First-principles data

HSE06 on r2SCAN geometries run on amorphous indium gallium oxide with an atomic In:Ga ratio of 2:1, In atom (bonded to 6 O; 3.44 Å from the defect) at an O vacancy holding one H (charge +1; as H on metal; the missing O was bonded to 2 In and 1 Ga; nearest metals In at 2.0 Å, In at 2.1 Å, Ga at 2.8 Å, In at 3.1 Å and Ga at 3.2 Å) (remark: such values missed their lab check, which had only other elements; a learned potential made the glass; includes a lasting rearrangement of the glass) finished: ¹¹⁵In quadrupolar coupling constant C_Q = 158 MHz
HSE06 on r2SCAN geometries run on amorphous In-Ga oxide (In:Ga = 1:1), In atom (bonded to 6 O; 3.08 Å from the defect) at interstitial H (charge +1; as a hydroxyl; nearest metals Ga at 2.4 Å, In at 2.7 Å, Ga at 3.0 Å, Ga at 3.0 Å and In at 3.1 Å) (remark: such values missed their lab check, which had only other elements; a learned potential made the glass) finished: ¹¹⁵In quadrupolar coupling constant C_Q = 184 MHz
LAK on r2SCAN geometries run on amorphous InGaZnO4 (a-InGaZnO4), In atom (bonded to 5 O; 3.40 Å from the defect) at interstitial H (charge -1; as H on metal; nearest metals Zn at 1.8 Å, In at 2.0 Å, Ga at 2.8 Å, Ga at 3.1 Å and In at 3.2 Å) (remark: such values missed their lab check, which had only other elements; a learned potential made the glass; usually not the lowest form at this charge) finished: ¹¹⁵In quadrupolar coupling constant C_Q = 195 MHz
r2SCAN run on amorphous In-Zn oxide (In:Zn = 1:1), In atom (bonded to 5 O; 2.58 Å from the defect) at interstitial H (charge +1; as a hydroxyl; nearest metals Zn at 2.2 Å, Zn at 2.4 Å, Zn at 2.5 Å, In at 2.6 Å and In at 2.7 Å) (remark: such values missed their lab check, which had only other elements; a learned potential made the glass; includes a lasting rearrangement of the glass; the sign means little, as η is near 1) finished: ¹¹⁵In quadrupolar coupling constant C_Q = -203 MHz, electric field gradient asymmetry parameter = 0.94